Relaxed structures from a DFT study of these cases:
- a Ga vacancy with added 2 H near the interface of pseudomorphic Al0.25Ga0.75N on GaN(0001)
- a Ga vacancy near the interface of pseudomorphic Al0.25Ga0.75N on GaN(0001)

They can include metastable forms and reference structures, such as a clean host or a free molecule. Learned potentials proposed many of the starting structures, and made any amorphous part.

A periodic cell (Al20Ga139H2N160, charge +1), relaxed in r2SCAN:
321
Lattice="12.7344 0 0 0 11.0283 0 0 0 25.7721" pbc="T T T"
N 3.181 1.837 0.67
N 6.365 1.839 0.715
N 9.549 1.837 0.67
N 12.732 1.839 0.715
N 1.588 4.593 0.715
N 4.774 4.593 0.716
N 7.955 4.593 0.715
N 11.142 4.594 0.715
N 3.181 7.353 0.715
N 6.365 7.351 0.67
N 9.549 7.353 0.715
N 12.732 7.352 0.669
N 1.591 10.107 0.714
N 4.771 10.107 0.715
N 7.959 10.107 0.715
N 11.139 10.107 0.714
Ga 1.595 0.921 1.338
Ga 4.768 0.921 1.338
Ga 7.963 0.921 1.338
Ga 11.136 0.921 1.338
Ga 3.181 3.669 1.338
Ga 6.365 3.675 1.35
Ga 9.549 3.669 1.338
Ga 12.733 3.675 1.35
Ga 1.585 6.435 1.338
Ga 4.778 6.435 1.338
Ga 7.952 6.435 1.338
Ga 11.146 6.435 1.338
Ga 3.182 9.189 1.35
Ga 6.365 9.184 1.338
Ga 9.55 9.19 1.35
Ga 12.733 9.183 1.338
N 1.591 0.92 3.294
N 4.771 0.92 3.295
N 7.959 0.92 3.294
N 11.139 0.92 3.295
N 3.181 3.674 3.294
N 6.365 3.676 3.301
N 9.549 3.674 3.294
N 12.732 3.676 3.302
N 1.588 6.434 3.294
N 4.775 6.435 3.294
N 7.955 6.435 3.294
N 11.143 6.435 3.294
N 3.181 9.191 3.302
N 6.365 9.189 3.294
N 9.549 9.191 3.302
N 12.732 9.188 3.294
Ga 3.181 1.838 3.934
Ga 6.364 1.837 3.93
Ga 9.548 1.839 3.934
Ga 12.732 1.837 3.931
Ga 1.59 4.596 3.931
Ga 4.772 4.596 3.93
Ga 7.957 4.596 3.93
Ga 11.139 4.596 3.931
Ga 3.181 7.352 3.93
Ga 6.364 7.353 3.933
Ga 9.549 7.352 3.93
Ga 12.732 7.353 3.934
Ga 1.589 10.11 3.931
Ga 4.774 10.11 3.931
Ga 7.956 10.11 3.93
Ga 11.141 10.11 3.931
N 0 1.838 5.886
N 3.183 1.838 5.888
N 6.367 1.838 5.886
N 9.551 1.839 5.887
N 1.592 4.596 5.886
N 4.774 4.596 5.885
N 7.959 4.596 5.885
N 11.142 4.596 5.886
N 0 7.353 5.888
N 3.183 7.353 5.885
N 6.367 7.353 5.887
N 9.551 7.353 5.885
N 1.592 10.111 5.886
N 4.775 10.11 5.886
N 7.959 10.111 5.886
N 11.143 10.111 5.886
Ga 1.592 0.919 6.524
Ga 4.776 0.919 6.523
Ga 7.959 0.92 6.522
Ga 11.144 0.92 6.523
Ga 0.001 3.677 6.523
Ga 3.184 3.677 6.523
Ga 6.368 3.677 6.521
Ga 9.551 3.678 6.522
Ga 1.594 6.433 6.523
Ga 4.776 6.433 6.522
Ga 7.96 6.434 6.521
Ga 11.143 6.434 6.523
Ga 0.002 9.192 6.523
Ga 3.185 9.191 6.523
Ga 6.368 9.191 6.522
Ga 9.552 9.191 6.522
N 1.591 0.92 8.478
N 4.775 0.921 8.477
N 7.958 0.923 8.476
N 11.143 0.923 8.477
N 0.001 3.678 8.479
N 3.182 3.677 8.476
N 6.367 3.678 8.477
N 9.551 3.679 8.476
N 1.593 6.434 8.476
N 4.775 6.435 8.475
N 7.96 6.436 8.474
N 11.143 6.436 8.476
N 0.001 9.193 8.476
N 3.184 9.192 8.479
N 6.367 9.193 8.476
N 9.551 9.193 8.478
Ga 0 1.839 9.116
Ga 3.183 1.84 9.114
Ga 6.366 1.839 9.115
Ga 9.55 1.841 9.113
Ga 1.593 4.597 9.116
Ga 4.772 4.596 9.112
Ga 7.959 4.598 9.112
Ga 11.141 4.597 9.113
Ga 0.002 7.355 9.111
Ga 3.184 7.353 9.114
Ga 6.367 7.353 9.109
Ga 9.551 7.354 9.113
Ga 1.591 10.112 9.117
Ga 4.776 10.112 9.116
Ga 7.957 10.113 9.112
Ga 11.145 10.114 9.113
N 0.002 1.838 11.071
N 3.185 1.839 11.066
N 6.367 1.838 11.07
N 9.551 1.842 11.065
N 1.596 4.598 11.07
N 4.772 4.596 11.063
N 7.962 4.599 11.066
N 11.143 4.597 11.066
N 0.006 7.356 11.062
N 3.185 7.353 11.068
N 6.369 7.354 11.061
N 9.554 7.354 11.069
N 1.593 10.113 11.072
N 4.779 10.113 11.071
N 7.957 10.117 11.066
N 11.15 10.117 11.068
Ga 1.596 0.922 11.712
Ga 4.776 0.922 11.713
Ga 7.961 0.925 11.711
Ga 11.143 0.926 11.711
Ga 0.003 3.678 11.699
Ga 3.186 3.675 11.711
Ga 6.366 3.68 11.697
Ga 9.552 3.68 11.709
Ga 1.595 6.436 11.71
Ga 4.778 6.432 11.704
Ga 7.959 6.436 11.706
Ga 11.153 6.435 11.699
Ga 0.004 9.192 11.709
Ga 3.187 9.191 11.702
Ga 6.371 9.19 11.706
Ga 9.554 9.2 11.688
N 0 3.678 13.645
N 6.363 3.681 13.637
N 3.187 9.19 13.649
N 9.554 9.205 13.633
N 1.622 0.937 13.67
N 4.745 0.937 13.671
N 7.989 0.943 13.671
N 11.111 0.944 13.67
N 3.181 3.639 13.669
N 9.554 3.648 13.662
N 4.804 6.446 13.657
N 1.565 6.452 13.669
N 7.938 6.455 13.668
N 11.185 6.452 13.657
N 0.002 9.158 13.669
N 6.372 9.159 13.661
Ga 9.563 7.362 14.234
Ga 0.001 1.841 14.287
Al 3.183 1.837 14.275
Ga 6.365 1.847 14.29
Al 9.547 1.849 14.275
Ga 1.592 4.596 14.287
Ga 4.774 4.594 14.286
Ga 7.954 4.605 14.308
Ga 11.142 4.597 14.283
Ga 3.192 7.35 14.289
Al 6.366 7.346 14.277
Al 0.007 7.355 14.27
Ga 1.596 10.11 14.287
Ga 4.781 10.106 14.29
Ga 7.958 10.114 14.284
Ga 11.146 10.118 14.282
N 6.253 7.412 16.13
N 3.179 1.834 16.17
N 9.555 1.838 16.172
N 0.003 1.874 16.243
N 6.354 1.864 16.245
N 7.921 4.442 16.203
N 1.557 4.575 16.243
N 4.794 4.573 16.243
N 11.177 4.578 16.241
N 0.004 7.356 16.166
N 3.173 7.382 16.244
N 9.635 7.443 16.192
N 1.625 10.09 16.244
N 4.744 10.092 16.244
N 7.99 10.1 16.242
N 11.118 10.101 16.24
H 8.785 6.929 16.428
Ga 7.959 0.934 16.85
Al 0.001 3.674 16.847
Al 3.187 9.182 16.847
Al 9.554 9.231 16.849
Ga 1.598 0.92 16.852
Ga 4.763 0.921 16.855
Ga 11.145 0.93 16.854
Ga 3.179 3.667 16.852
Al 6.356 3.68 16.851
Ga 9.547 3.691 16.858
Ga 1.588 6.431 16.852
Ga 4.796 6.428 16.854
Ga 11.176 6.423 16.852
Ga 0.006 9.185 16.851
Ga 6.383 9.169 16.859
H 7.852 6.375 17.878
N 6.355 3.672 18.744
N 12.729 3.675 18.738
N 3.179 9.187 18.738
N 9.545 9.191 18.734
N 1.62 0.936 18.807
N 4.735 0.937 18.809
N 7.988 0.939 18.807
N 11.108 0.936 18.807
N 3.177 3.636 18.808
N 9.551 3.636 18.812
N 1.551 6.448 18.806
N 4.797 6.448 18.812
N 11.171 6.451 18.802
N 6.364 9.155 18.814
N 12.73 9.15 18.805
N 7.91 6.441 18.895
Al 3.177 1.837 19.415
Ga 6.359 1.839 19.416
Al 9.549 1.834 19.413
Ga 12.732 1.844 19.416
Ga 1.581 4.589 19.415
Ga 4.771 4.589 19.42
Ga 7.945 4.55 19.431
Ga 11.146 4.588 19.419
Ga 3.173 7.356 19.414
Al 6.327 7.367 19.431
Ga 9.564 7.368 19.416
Al 12.732 7.352 19.413
Ga 1.595 10.105 19.414
Ga 4.761 10.107 19.416
Ga 7.959 10.109 19.418
Ga 11.137 10.107 19.415
N 3.179 1.836 21.302
N 9.547 1.836 21.301
N 6.359 7.352 21.31
N 12.728 7.351 21.299
N 6.362 1.873 21.373
N 12.73 1.875 21.371
N 1.554 4.574 21.371
N 4.803 4.574 21.375
N 7.921 4.57 21.379
N 11.171 4.576 21.373
N 3.177 7.388 21.371
N 9.544 7.388 21.366
N 1.62 10.088 21.37
N 4.737 10.089 21.372
N 7.988 10.089 21.373
N 11.105 10.088 21.369
Ga 1.594 0.921 21.976
Ga 4.763 0.921 21.977
Ga 7.962 0.922 21.977
Ga 11.132 0.921 21.976
Ga 3.178 3.666 21.978
Al 6.36 3.672 21.982
Ga 9.549 3.665 21.98
Al 12.731 3.674 21.978
Ga 1.579 6.435 21.976
Ga 4.773 6.434 21.981
Ga 7.946 6.434 21.98
Ga 11.145 6.436 21.977
Al 3.178 9.188 21.977
Ga 6.362 9.185 21.98
Al 9.546 9.189 21.978
Ga 12.73 9.181 21.975
N 1.623 0.938 23.932
N 4.736 0.938 23.933
N 7.99 0.938 23.933
N 11.104 0.937 23.932
N 3.179 3.634 23.933
N 9.547 3.634 23.934
N 6.362 3.674 23.872
N 12.73 3.675 23.869
N 1.552 6.452 23.932
N 4.805 6.452 23.935
N 7.92 6.452 23.933
N 11.173 6.452 23.932
N 6.363 9.15 23.934
N 12.73 9.149 23.931
N 3.179 9.189 23.869
N 9.547 9.188 23.869
Al 3.179 1.837 24.543
Ga 6.363 1.84 24.535
Al 9.548 1.836 24.544
Ga 12.731 1.841 24.534
Ga 1.584 4.592 24.534
Ga 4.774 4.591 24.535
Ga 7.951 4.591 24.535
Ga 11.143 4.592 24.534
Ga 3.178 7.356 24.534
Al 6.363 7.351 24.544
Ga 9.547 7.356 24.535
Al 12.73 7.351 24.543
Ga 1.592 10.106 24.533
Ga 4.767 10.106 24.534
Ga 7.96 10.106 24.534
Ga 11.136 10.106 24.533

A periodic cell (Al20Ga139H2N160, charge +1), relaxed in r2SCAN:
321
Lattice="12.7344 0 0 0 11.0283 0 0 0 25.7721" pbc="T T T"
N 3.182 1.837 0.668
N 6.366 1.839 0.713
N 9.549 1.837 0.668
N 12.733 1.839 0.714
N 1.589 4.593 0.714
N 4.776 4.593 0.712
N 7.956 4.593 0.711
N 11.142 4.593 0.713
N 3.183 7.353 0.713
N 6.366 7.351 0.665
N 9.549 7.353 0.711
N 12.733 7.351 0.668
N 1.592 10.107 0.714
N 4.773 10.107 0.713
N 7.959 10.107 0.712
N 11.139 10.107 0.713
Ga 1.595 0.921 1.337
Ga 4.769 0.921 1.337
Ga 7.963 0.921 1.337
Ga 11.136 0.921 1.337
Ga 3.182 3.668 1.337
Ga 6.366 3.675 1.348
Ga 9.549 3.669 1.337
Ga 12.733 3.675 1.349
Ga 1.585 6.435 1.337
Ga 4.78 6.435 1.336
Ga 7.953 6.435 1.336
Ga 11.146 6.436 1.337
Ga 3.182 9.189 1.349
Ga 6.366 9.183 1.337
Ga 9.55 9.189 1.348
Ga 12.733 9.183 1.337
N 1.592 0.921 3.294
N 4.772 0.921 3.293
N 7.959 0.921 3.293
N 11.139 0.921 3.293
N 3.182 3.675 3.293
N 6.365 3.677 3.3
N 9.549 3.675 3.293
N 12.732 3.677 3.301
N 1.588 6.436 3.293
N 4.776 6.435 3.292
N 7.955 6.435 3.293
N 11.142 6.435 3.293
N 3.182 9.191 3.3
N 6.365 9.189 3.293
N 9.549 9.191 3.3
N 12.732 9.189 3.293
Ga 3.181 1.839 3.934
Ga 6.365 1.839 3.93
Ga 9.548 1.84 3.934
Ga 12.732 1.839 3.931
Ga 1.59 4.597 3.93
Ga 4.772 4.597 3.931
Ga 7.957 4.597 3.931
Ga 11.139 4.597 3.931
Ga 3.181 7.353 3.93
Ga 6.365 7.354 3.934
Ga 9.548 7.353 3.931
Ga 12.732 7.354 3.934
Ga 1.589 10.112 3.93
Ga 4.774 10.111 3.931
Ga 7.956 10.111 3.931
Ga 11.141 10.111 3.931
N 3.183 1.84 5.887
N 6.366 1.84 5.886
N 9.549 1.841 5.888
N 12.733 1.84 5.886
N 1.591 4.598 5.885
N 4.774 4.598 5.886
N 7.958 4.598 5.886
N 11.141 4.598 5.886
N 3.183 7.354 5.885
N 6.366 7.355 5.888
N 9.549 7.355 5.886
N 12.733 7.355 5.887
N 1.59 10.112 5.885
N 4.775 10.112 5.886
N 7.957 10.112 5.886
N 11.141 10.112 5.886
Ga 1.59 0.921 6.524
Ga 4.775 0.921 6.524
Ga 7.957 0.922 6.524
Ga 11.141 0.922 6.524
Ga 3.182 3.679 6.523
Ga 6.366 3.679 6.523
Ga 9.55 3.679 6.524
Ga 12.733 3.678 6.523
Ga 1.591 6.435 6.523
Ga 4.774 6.435 6.524
Ga 7.958 6.436 6.524
Ga 11.141 6.436 6.524
Ga -0.001 9.193 6.523
Ga 3.183 9.193 6.523
Ga 6.366 9.193 6.524
Ga 9.55 9.193 6.524
N 1.59 0.923 8.477
N 4.774 0.924 8.478
N 7.957 0.924 8.479
N 11.141 0.924 8.478
N 3.182 3.68 8.476
N 6.366 3.681 8.48
N 9.549 3.681 8.478
N 12.733 3.68 8.479
N 1.59 6.437 8.476
N 4.774 6.437 8.478
N 7.958 6.438 8.478
N 11.141 6.438 8.477
N 3.182 9.195 8.478
N 6.366 9.195 8.479
N 9.549 9.195 8.481
N 12.733 9.195 8.477
Ga 3.181 1.843 9.114
Ga 6.365 1.842 9.117
Ga 9.548 1.844 9.115
Ga 12.732 1.842 9.116
Ga 1.591 4.6 9.115
Ga 4.772 4.6 9.114
Ga 7.958 4.601 9.115
Ga 11.14 4.601 9.115
Ga 3.181 7.356 9.114
Ga 6.365 7.357 9.114
Ga 9.549 7.356 9.116
Ga 12.733 7.357 9.112
Ga 1.589 10.115 9.116
Ga 4.774 10.115 9.115
Ga 7.956 10.116 9.116
Ga 11.142 10.116 9.116
N -0.001 1.84 11.071
N 3.182 1.843 11.066
N 6.367 1.842 11.073
N 9.549 1.845 11.069
N 1.593 4.601 11.07
N 4.772 4.599 11.069
N 7.96 4.603 11.071
N 11.14 4.601 11.07
N 0 7.358 11.064
N 3.181 7.356 11.068
N 6.366 7.357 11.069
N 9.55 7.355 11.073
N 1.588 10.116 11.07
N 4.776 10.117 11.07
N 7.956 10.118 11.072
N 11.144 10.117 11.071
Ga 1.592 0.924 11.71
Ga 4.772 0.926 11.711
Ga 7.959 0.927 11.714
Ga 11.14 0.927 11.711
Ga -0.001 3.68 11.699
Ga 3.182 3.678 11.71
Ga 6.367 3.684 11.701
Ga 9.549 3.682 11.712
Ga 1.589 6.438 11.707
Ga 4.771 6.437 11.704
Ga 7.957 6.438 11.709
Ga 11.147 6.438 11.706
Ga -0.001 9.194 11.709
Ga 3.182 9.195 11.698
Ga 6.365 9.197 11.706
Ga 9.55 9.198 11.697
N -0.001 3.68 13.646
N 6.365 3.685 13.647
N 3.182 9.195 13.645
N 9.55 9.197 13.645
N 1.621 0.941 13.669
N 4.743 0.943 13.67
N 7.988 0.944 13.674
N 11.109 0.944 13.671
N 3.181 3.643 13.669
N 9.551 3.651 13.67
N 1.559 6.453 13.666
N 4.799 6.453 13.662
N 7.927 6.46 13.677
N 11.176 6.456 13.666
N -0.001 9.16 13.669
N 6.365 9.162 13.666
Al 6.357 7.357 14.24
Ga -0.001 1.843 14.287
Al 3.181 1.842 14.274
Ga 6.365 1.849 14.292
Al 9.548 1.849 14.279
Ga 1.59 4.598 14.287
Ga 4.772 4.597 14.287
Ga 7.957 4.612 14.314
Ga 11.143 4.599 14.288
Al 0.003 7.358 14.27
Ga 3.178 7.357 14.282
Ga 9.553 7.356 14.26
Ga 1.591 10.115 14.287
Ga 4.771 10.117 14.285
Ga 7.957 10.116 14.285
Ga 11.143 10.117 14.286
N 6.277 7.389 16.142
N 3.179 1.837 16.168
N 9.559 1.831 16.174
N 0.003 1.875 16.243
N 6.354 1.862 16.247
N 7.928 4.439 16.219
N 1.56 4.578 16.244
N 4.797 4.576 16.245
N 11.18 4.577 16.245
N 0.013 7.358 16.164
N 3.172 7.391 16.239
N 9.647 7.432 16.22
N 1.622 10.094 16.242
N 4.741 10.089 16.242
N 7.989 10.093 16.244
N 11.117 10.097 16.242
H 7.049 6.846 16.529
H 8.873 6.874 16.582
Ga 7.962 0.933 16.85
Al 0.003 3.673 16.846
Ga 1.586 6.436 16.849
Al 3.178 9.191 16.845
Ga 1.596 0.923 16.851
Ga 4.758 0.919 16.853
Ga 11.145 0.926 16.854
Ga 3.177 3.664 16.851
Al 6.357 3.676 16.858
Ga 9.55 3.683 16.861
Ga 4.734 6.419 16.86
Ga 11.197 6.422 16.858
Ga 0.005 9.186 16.851
Ga 6.365 9.21 16.862
Al 9.556 9.226 16.858
N -0.001 3.674 18.738
N 6.358 3.667 18.747
N 3.18 9.188 18.736
N 9.551 9.191 18.74
N 1.623 0.936 18.806
N 4.736 0.933 18.808
N 7.99 0.935 18.807
N 11.112 0.934 18.808
N 3.18 3.635 18.807
N 9.557 3.629 18.814
N 1.556 6.45 18.805
N 4.795 6.448 18.805
N 11.183 6.448 18.807
N 0 9.15 18.806
N 6.362 9.154 18.807
N 7.925 6.44 18.944
Ga 0 1.843 19.415
Al 3.18 1.836 19.412
Ga 6.363 1.838 19.413
Al 9.551 1.831 19.412
Ga 1.584 4.59 19.413
Ga 4.777 4.587 19.415
Ga 7.952 4.589 19.389
Ga 11.148 4.587 19.416
Ga 9.548 7.35 19.393
Al 0.003 7.352 19.415
Ga 3.175 7.359 19.416
Al 6.354 7.351 19.397
Ga 1.596 10.106 19.413
Ga 4.762 10.105 19.415
Ga 7.963 10.103 19.414
Ga 11.14 10.104 19.416
N 3.181 1.835 21.301
N 9.551 1.831 21.301
N 0.001 7.35 21.302
N 6.36 7.351 21.302
N 0 1.873 21.371
N 6.364 1.868 21.371
N 1.557 4.574 21.37
N 4.804 4.572 21.371
N 7.926 4.562 21.375
N 11.175 4.573 21.372
N 3.181 7.387 21.371
N 9.555 7.387 21.372
N 1.623 10.088 21.37
N 4.739 10.086 21.37
N 7.99 10.087 21.369
N 11.111 10.088 21.37
Ga 1.597 0.92 21.975
Ga 4.765 0.919 21.974
Ga 7.964 0.92 21.974
Ga 11.137 0.92 21.975
Al 0 3.672 21.976
Ga 3.179 3.664 21.975
Al 6.362 3.668 21.971
Ga 9.551 3.662 21.972
Ga 1.583 6.433 21.975
Ga 4.775 6.43 21.973
Ga 7.951 6.429 21.957
Ga 11.151 6.433 21.973
Ga 0 9.18 21.975
Al 3.181 9.187 21.976
Ga 6.365 9.184 21.972
Al 9.551 9.191 21.971
N 1.625 0.937 23.931
N 4.738 0.936 23.931
N 7.992 0.936 23.93
N 11.107 0.936 23.931
N 3.181 3.634 23.931
N 9.549 3.633 23.931
N 6.365 3.673 23.866
N 12.733 3.674 23.868
N 7.923 6.45 23.922
N 1.555 6.451 23.931
N 4.808 6.45 23.929
N 11.175 6.451 23.93
N -0.001 9.148 23.931
N 6.365 9.148 23.929
N 3.181 9.188 23.868
N 9.549 9.187 23.865
Al 3.181 1.836 24.541
Ga 6.365 1.839 24.531
Al 9.549 1.835 24.541
Ga 12.733 1.84 24.533
Ga 1.586 4.591 24.533
Ga 4.777 4.59 24.531
Ga 7.953 4.591 24.529
Ga 11.145 4.59 24.532
Al 6.367 7.349 24.537
Al -0.001 7.351 24.541
Ga 3.18 7.355 24.532
Ga 9.547 7.353 24.529
Ga 1.593 10.106 24.533
Ga 4.769 10.105 24.532
Ga 7.961 10.104 24.531
Ga 11.138 10.105 24.532

A periodic cell (Al20Ga139H2N160, charge +2, net moment 1 μB), relaxed in r2SCAN:
321
Lattice="12.7344 0 0 0 11.0283 0 0 0 25.7721" pbc="T T T"
N 0 1.84 0.715
N 3.185 1.838 0.67
N 6.368 1.84 0.716
N 9.551 1.838 0.672
N 1.591 4.594 0.715
N 4.778 4.595 0.715
N 7.958 4.595 0.714
N 11.144 4.594 0.716
N 0.001 7.352 0.671
N 3.185 7.354 0.716
N 6.369 7.352 0.67
N 9.551 7.354 0.715
N 1.594 10.108 0.715
N 4.775 10.108 0.715
N 7.961 10.108 0.716
N 11.141 10.108 0.716
Ga 1.599 0.922 1.336
Ga 4.773 0.922 1.337
Ga 7.966 0.922 1.338
Ga 11.14 0.922 1.337
Ga 0.002 3.676 1.349
Ga 3.186 3.67 1.337
Ga 6.37 3.676 1.349
Ga 9.552 3.671 1.338
Ga 1.589 6.436 1.337
Ga 4.784 6.436 1.338
Ga 7.956 6.436 1.338
Ga 11.149 6.436 1.338
Ga 0.002 9.184 1.337
Ga 3.186 9.19 1.349
Ga 6.37 9.184 1.338
Ga 9.553 9.189 1.35
N 1.592 0.92 3.292
N 4.772 0.919 3.294
N 7.959 0.919 3.295
N 11.139 0.919 3.294
N 3.183 3.674 3.293
N 6.366 3.676 3.302
N 9.549 3.674 3.296
N 12.732 3.676 3.301
N 1.588 6.434 3.294
N 4.777 6.434 3.295
N 7.955 6.434 3.296
N 11.142 6.434 3.295
N 3.182 9.19 3.301
N 6.366 9.186 3.295
N 9.549 9.188 3.303
N 12.732 9.187 3.294
Ga 3.18 1.838 3.933
Ga 6.363 1.837 3.931
Ga 9.547 1.838 3.935
Ga 12.731 1.837 3.93
Ga 1.589 4.595 3.93
Ga 4.771 4.596 3.932
Ga 7.956 4.596 3.935
Ga 11.138 4.596 3.933
Ga 3.18 7.351 3.932
Ga 6.364 7.352 3.938
Ga 9.546 7.35 3.935
Ga 12.73 7.352 3.935
Ga 1.587 10.11 3.93
Ga 4.773 10.109 3.932
Ga 7.954 10.108 3.933
Ga 11.139 10.109 3.932
N 3.182 1.836 5.884
N 6.366 1.837 5.885
N 9.55 1.837 5.887
N 12.733 1.836 5.883
N 1.59 4.594 5.883
N 4.774 4.595 5.887
N 7.958 4.595 5.891
N 11.14 4.595 5.888
N 3.183 7.35 5.886
N 6.367 7.35 5.893
N 9.548 7.349 5.891
N 12.731 7.35 5.888
N 1.589 10.108 5.883
N 4.775 10.107 5.886
N 7.957 10.106 5.889
N 11.14 10.107 5.886
Ga 1.591 0.917 6.522
Ga 4.774 0.917 6.52
Ga 7.959 0.917 6.52
Ga 11.144 0.917 6.522
Ga 0.001 3.673 6.522
Ga 3.182 3.674 6.521
Ga 6.367 3.673 6.523
Ga 9.552 3.674 6.525
Ga 1.591 6.43 6.522
Ga 4.774 6.432 6.525
Ga 7.959 6.431 6.53
Ga 11.142 6.432 6.527
Ga 0.001 9.189 6.523
Ga 3.182 9.189 6.521
Ga 6.367 9.189 6.527
Ga 9.552 9.188 6.527
N 1.589 0.917 8.473
N 4.771 0.917 8.471
N 7.957 0.916 8.471
N 11.142 0.915 8.473
N 3.179 3.674 8.471
N 6.365 3.672 8.481
N 9.549 3.673 8.481
N 12.733 3.674 8.475
N 1.588 6.43 8.473
N 4.773 6.433 8.482
N 7.956 6.43 8.496
N 11.137 6.433 8.484
N -0.001 9.188 8.474
N 3.179 9.189 8.474
N 6.364 9.186 8.484
N 9.55 9.184 8.486
Ga 3.178 1.837 9.11
Ga 6.363 1.828 9.109
Ga 9.55 1.829 9.107
Ga 12.733 1.835 9.113
Ga 1.589 4.593 9.113
Ga 4.766 4.59 9.108
Ga 7.957 4.583 9.108
Ga 11.143 4.592 9.112
Ga 0 7.352 9.111
Ga 3.174 7.352 9.109
Ga 6.359 7.352 9.114
Ga 9.551 7.35 9.119
Ga 1.587 10.11 9.114
Ga 4.766 10.111 9.109
Ga 7.956 10.111 9.111
Ga 11.146 10.109 9.113
N -0.001 1.834 11.066
N 3.179 1.837 11.06
N 6.364 1.825 11.061
N 9.551 1.828 11.056
N 1.591 4.595 11.066
N 4.765 4.591 11.059
N 7.959 4.583 11.089
N 11.143 4.595 11.065
N 6.367 7.347 11.099
N 9.54 7.342 11.108
N 3.175 7.351 11.061
N 12.731 7.352 11.062
N 1.587 10.109 11.068
N 4.769 10.109 11.06
N 7.958 10.113 11.065
N 11.145 10.106 11.066
Ga 7.95 6.412 11.623
Ga 1.591 0.918 11.71
Ga 4.765 0.918 11.704
Ga 7.959 0.923 11.711
Ga 11.146 0.916 11.706
Ga 0.004 3.671 11.699
Ga 3.175 3.669 11.709
Ga 6.344 3.657 11.684
Ga 9.57 3.656 11.695
Ga 1.587 6.431 11.706
Ga 4.749 6.42 11.695
Ga 11.158 6.424 11.709
Ga 0.001 9.188 11.711
Ga 3.178 9.189 11.698
Ga 6.362 9.214 11.694
Ga 9.55 9.207 11.697
N 9.585 3.611 13.643
N 0 3.678 13.643
N 6.335 3.651 13.618
N 4.777 6.445 13.643
N 3.179 9.188 13.644
N 6.355 9.2 13.643
N 9.557 9.218 13.641
N 1.621 0.937 13.666
N 4.729 0.939 13.66
N 7.989 0.944 13.67
N 11.124 0.934 13.662
N 3.179 3.642 13.666
N 1.557 6.446 13.663
N 11.186 6.449 13.665
N 0.002 9.152 13.669
N 7.918 6.483 13.862
Al 6.259 7.429 14.216
Ga 0.006 1.842 14.29
Al 3.175 1.842 14.275
Ga 6.346 1.815 14.296
Al 9.57 1.814 14.281
Ga 7.962 4.375 14.307
Ga 1.59 4.593 14.29
Ga 4.766 4.593 14.291
Ga 11.151 4.591 14.297
Al 0.016 7.354 14.276
Ga 3.163 7.353 14.29
Ga 9.639 7.416 14.274
Ga 1.591 10.113 14.29
Ga 4.753 10.127 14.29
Ga 7.957 10.123 14.293
Ga 11.162 10.124 14.292
H 7.846 6.269 14.883
N 6.158 7.479 16.092
N 3.179 1.839 16.167
N 9.565 1.836 16.169
N 0.005 1.877 16.242
N 6.352 1.867 16.244
N 7.922 4.481 16.19
N 1.56 4.577 16.244
N 4.799 4.574 16.239
N 11.178 4.581 16.244
N 0.011 7.358 16.167
N 3.173 7.386 16.242
N 9.645 7.45 16.23
N 1.626 10.093 16.244
N 4.738 10.1 16.243
N 7.995 10.104 16.245
N 11.124 10.102 16.244
H 8.832 6.914 16.549
Ga 7.966 0.948 16.85
Al 0.002 3.674 16.849
Al 6.377 3.693 16.843
Ga 9.532 3.697 16.849
Al 3.183 9.189 16.85
Ga 1.598 0.923 16.854
Ga 4.761 0.933 16.858
Ga 11.146 0.934 16.857
Ga 3.179 3.666 16.853
Ga 1.586 6.431 16.856
Ga 4.759 6.409 16.869
Ga 11.193 6.422 16.866
Ga 0.008 9.187 16.856
Ga 6.378 9.228 16.876
Al 9.562 9.243 16.867
N 0.001 3.679 18.739
N 6.362 3.675 18.737
N 3.184 9.191 18.739
N 9.555 9.205 18.746
N 1.625 0.941 18.808
N 4.738 0.942 18.811
N 7.993 0.943 18.806
N 11.115 0.942 18.81
N 3.184 3.641 18.808
N 9.558 3.637 18.805
N 1.559 6.452 18.809
N 4.8 6.451 18.81
N 11.187 6.454 18.81
N 0.003 9.154 18.81
N 6.366 9.168 18.814
N 7.933 6.457 19.032
Ga 0.004 1.849 19.417
Al 3.181 1.842 19.415
Ga 6.365 1.845 19.413
Al 9.555 1.839 19.411
Ga 1.587 4.592 19.416
Ga 4.782 4.589 19.419
Ga 7.955 4.557 19.404
Ga 11.149 4.59 19.418
Al 0.01 7.357 19.419
Ga 3.176 7.362 19.418
Al 6.325 7.379 19.416
Ga 9.593 7.384 19.419
Ga 1.599 10.111 19.416
Ga 4.761 10.117 19.42
Ga 7.967 10.117 19.425
Ga 11.149 10.117 19.421
N 3.184 1.84 21.304
N 9.553 1.839 21.301
N 0.003 7.355 21.305
N 6.361 7.359 21.306
N 0.002 1.878 21.373
N 6.367 1.876 21.371
N 1.56 4.578 21.373
N 4.808 4.577 21.374
N 7.927 4.571 21.374
N 11.177 4.578 21.373
N 3.184 7.392 21.373
N 9.559 7.396 21.378
N 1.626 10.092 21.373
N 4.742 10.093 21.374
N 7.993 10.095 21.377
N 11.113 10.094 21.375
Ga 1.599 0.924 21.975
Ga 4.769 0.926 21.976
Ga 7.967 0.929 21.976
Ga 11.138 0.927 21.976
Al 0.002 3.678 21.977
Ga 3.183 3.67 21.976
Al 6.366 3.675 21.976
Ga 9.554 3.668 21.976
Ga 1.587 6.437 21.977
Ga 4.777 6.435 21.978
Ga 7.953 6.437 21.967
Ga 11.156 6.436 21.979
Ga 0.003 9.185 21.977
Al 3.184 9.192 21.978
Ga 6.368 9.192 21.979
Al 9.554 9.198 21.98
N 1.626 0.94 23.934
N 4.741 0.94 23.934
N 7.993 0.941 23.934
N 11.108 0.941 23.934
N 3.183 3.638 23.934
N 9.551 3.637 23.933
N 0 3.678 23.871
N 6.367 3.677 23.87
N 1.557 6.454 23.935
N 4.809 6.454 23.934
N 7.924 6.455 23.928
N 11.177 6.454 23.935
N 0 9.151 23.935
N 3.184 9.191 23.871
N 6.367 9.152 23.935
N 9.551 9.192 23.872
Ga -0.001 1.843 24.531
Al 3.183 1.839 24.541
Ga 6.367 1.843 24.532
Al 9.55 1.839 24.542
Ga 1.588 4.594 24.532
Ga 4.778 4.594 24.532
Ga 7.955 4.595 24.529
Ga 11.146 4.594 24.532
Al 0 7.354 24.542
Ga 3.183 7.358 24.532
Al 6.368 7.353 24.54
Ga 9.549 7.357 24.53
Ga 1.595 10.108 24.532
Ga 4.771 10.109 24.532
Ga 7.962 10.11 24.533
Ga 11.139 10.109 24.532
